Simulation summary

With rev-vdW-DF2, we obtain for the tetragonal MoSi2(110) surface (Mo/Si-terminated) containing one Ta-on-Mo point defect 0.1 Å deep (remark: this method missed its lab check on pure metals) a substitution energy (Ta taken from solid Ta, Mo returned to solid Mo) of 0.32 eV and a segregation energy (from the like site 4.6 Å deep, negative if this site is favored) of -0.10 eV. With r2SCAN, we obtain for interstitial C at the Si core of the basal 90° Shockley partial in C1 Si1 [P63mc, No. 186] (4H polytype, Burgers vector 1/3⟨1-100⟩, line along ⟨11-20⟩, glide plane (0001), core structure: glide set, with the double-period reconstruction, one defect per 12.3 Å of line) (remark: this method missed its lab check in Si; the core shifts or is rebuilt, so it depends on the defects' spacing) a binding energy to the dislocation (positive if they attract, charge 0) of 3.68 eV, a binding energy to the dislocation (positive if they attract, charge +2) of 3.60 eV, a binding energy to the dislocation (positive if they attract, charge +1) of 3.73 eV, a binding energy to the dislocation (positive if they attract, charge -1) of 4.04 eV and a binding energy to the dislocation (positive if they attract, charge -2) of 4.13 eV.